First-principles data

1. Al1 O3 Sn1 (P-31m), (10-11) surface plane, 10.8-Å-thick slab: mBEEF valence band maximum below the vacuum level 7.06 eV
2. Au1 Sc1 Y2 (Imm2), (010) surface plane, 5.1-Å-thick slab: PBEsol density of electronic states g(E) within roughly 0.2 eV on either side of the Fermi level 1.984 states/eV per atom
3. BiRhBr6 (C2), sheet, 3 layers: rVV10 calculated energy band gap 1.14 eV
4. bismuth niobate (C2/c), Mo_Nb center, on 1 of 4 sublattice sites: r2SCAN substitution energy 3.11 eV
5. Au2 In2 Pd3 (R-3m), neutral V_In center, 28-atom host supercell, chemical potentials taken from the elemental phases: r2SCAN E_form 1.81 eV
6. Mg3Y3AuCu2 (P-62m): HSE06 density of electronic states g(E) within roughly 0.2 eV on either side of the Fermi level 0.719 states/eV per atom
7. Nb1 Zn5 Zr4 (P4/mmm): r2SCAN+SOC (remark: doubtful: it includes the strain energy of another functional's geometry) formation energy -0.24 eV per atom
8. Pb4 S1 Se3 (P21/m), (100) surface plane, 8.6-Å-thick slab: r2SCAN+rVV10 surface formation energy 0.42 J/m²
9. IrCo2Ni (I-4m2), neutral Ni vacancy, 32-atom cell, from the pure elements: PBEsol E_form 2.08 eV
10. Au4 Ba7 Ca4 Zr1 (Cm), intermediate pair configuration: r2SCAN+SOC (remark: doubtful: it includes the strain energy of another functional's geometry) energy of the pair relative to the two isolated defects 0.063 eV
11. Be1 Cd1 S1 Se1 (P3m1), neutral V_Be center, 36-atom host supercell, chemical potentials taken from the elemental phases: PBEsol E_form 1.85 eV
12. tetrapalladium sulfide (P-421c): PBEsol volume per atom 14.4 Å³/atom